| Formula | Symmetry | Case | Functional | Remark | Result |
|---|---|---|---|---|---|
| BaZnAsH | P4/nmm, tetragonal | - | DFT (PBEsol) | - | incompressibility 47 GPa |
| MgAuGa | F4̄3m, cubic | - | DFT-LDA | - | frequency of the lowest Γ-point optical mode (negative values denote imaginary frequencies) 139.2 1/cm |
| TaNb2CN2 | Cm | - | PET-OMat-S (machine-learned potential) | without LO-TO splitting | highest-frequency Γ mode without LO–TO splitting 637 1/cm |
| HfZrPtSe6 | P3m1 | - | HSE06+D3(BJ) | doubtful: the gap is so narrow that the bands may be crossed or inverted | calculated lowest direct bandgap 1.131 eV |
| Ta₂SiP₃ | P4̄m2, tetragonal | in the unit cell of Hf₂SiP₃ | DFT (r2SCAN) | - | resistivity ρ at 300 K 45.4 μΩ-cm |
| TaPt | P4/nmm, tetragonal | biaxially strained by +3% in the (100) plane | MS-B86bl | - | average volume per atom 16.8 Å³ per atom |
| In3Ga4SbAs6 | Cm | - | DFT (PBEsol) | - | ΔHf -0.21 eV atom⁻¹ |
| α′-Ag₃In | - | +1% strain along [111], no Poisson relaxation | hybrid DFT (HSE06) | - | frequency of the lowest Γ-point optical mode (negative values denote imaginary frequencies) 88.16 1/cm |